Within ωB97M-V/SMD//B3LYP-D4, the transition state in the aqueous cleavage of the Zr-O bond of Zr(OSiH3)2(OH)-OSiH3 (a cluster model of a silicate of Zr) by acid hydrolysis with H3O⁺ (3 further explicit waters, etchant at 1 mol/L, hydrolysis; at this point: Zr-O breaks) is found to have a Zr-O Wiberg bond order (bond to the leaving group) of 0.07, an intrinsic atomic orbital charge on the central Zr of 1.74 e and an intrinsic atomic orbital charge on the leaving O of -0.88 e.

Within ωB97M-V/SMD//B3LYP-D4, the third transition state in the aqueous cleavage of the Zr-O bond of Zr(OSiH3)2(OH)-OSiH3 (a cluster model of a silicate of Zr) by HF with H3O⁺ (3 further explicit waters, etchant at 1 mol/L, its parts already together, a path on which the metal first binds the new group; at this point: Zr-O breaks) is found to have a Zr-O Wiberg bond order (bond to the leaving group) of 0.07, an intrinsic atomic orbital charge on the central Zr of 1.79 e and an intrinsic atomic orbital charge on the leaving O of -0.88 e.

the third transition state in the aqueous cleavage of the Zr-O bond of Zr(OSiH3)2(OH)-OSiH3 (a cluster model of a silicate of Zr) by H2O2 (keeping its O-O bond) (3 further explicit waters, etchant at 1 mol/L, a path on which the metal first binds the new group; at this point: 2 H transfers) was studied in ωB97M-V/SMD//B3LYP-D4, where its Zr-O Wiberg bond order (bond to the leaving group) equals 0.41, its intrinsic atomic orbital charge on the central Zr equals 1.65 e and its intrinsic atomic orbital charge on the leaving O equals -0.94 e.